Calculations on the (110) surface of RaF2 (Fm-3m) (11.2 Å film) with PET-MAD-S 1.6+D3(BJ) (machine-learned potential) yield a specific surface energy of 0.6 J/m^2. With r2SCAN meta-GGA, we obtain for a (010) slab of orthorhombic AlZn₂Rh₃ (Cmmm) (12.6 Å slab) a specific surface energy of 2.1 J/m^2. With DFT-LDA, we obtain for a (100) slab of tetragonal YMg₅Ca₂ (I4/mmm) (8.0 Å slab) (remark: doubtful: it includes the strain energy of another functional's geometry) a specific surface energy of 0.8 J/m^2. With DFT (PBEsol), we obtain for a (001) slab of orthorhombic VTi₃C₃ (Cmcm) (10.8 Å slab) a specific surface energy of 1.9 J/m^2. Calculations on the (100) surface of La2Sc2BiSb (I4mm) (4.5 Å film) with SevenNet-0 (machine-learned potential) yield a specific surface energy of 0.7 J/m^2. Calculations on the (110) surface of Fe4CoPt2Ni (P4mm) (3.8 Å film) with HSE06 hybrid DFT (remark: doubtful: it includes the strain energy of another functional's geometry) yield a specific surface energy of 2.1 J/m^2. With PET-OMat-S (machine-learned potential), we obtain for the (001) surface of CoSe2 (Fd-3m) (9.6 Å film) a specific surface energy of 0.4 J/m^2. With PET-MAD-S 1.6 (machine-learned potential), we obtain for a (0001) slab of hcp tin (5.3 Å slab) a specific surface energy of 0.2 J/m^2. As measured, Sn (I41/amd) has a mean surface energy of 0.673 J/m² (at melting point, in vacuum, zero creep). Calculations on a (110) slab of tetragonal Pt₂IrNb₃ (P4/mmm) (4.0 Å slab) with DFT (PBEsol) yield a specific surface energy of 2.7 J/m^2. Calculations on the (001) surface of SrCoGe2O6 (C2/c) (7.9 Å film) with r2SCAN meta-GGA yield a specific surface energy of 0.9 J/m^2. Calculations on a (010) slab of monoclinic Bi₂ScS₄Cl (C2/m) (3.9 Å slab) with HSE06 hybrid DFT yield a specific surface energy of 0.2 J/m^2. With r²SCAN+SOC, we obtain for a (101̄0) slab of trigonal ZrSc₂N₃ (P3̄m1) (8.3 Å slab) (remark: doubtful: it includes the strain energy of another functional's geometry) a specific surface energy of 2.9 J/m^2.